Computed values

When a Br_F center (site 1 of 2) in silver hexafluorotantalate (space group P4_2/mcm, tetragonal) (substituted fraction x = 1/24) is calculated with SevenNet-l3i5+D3(BJ) (machine-learned potential), the substitutional energy is 2.5 eV.
When Ta3C2N (space group Ama2, orthorhombic) is calculated with r2SCAN, the density is 13.46 g/cm³, the average nearest-neighbor distance is 2.117 Å, the lattice parameter a is 5.910 Å, the b is 9.233 Å, the lattice parameter c is 5.251 Å and the mean bond length at the N site for 5-fold coordination is 2.167 Å.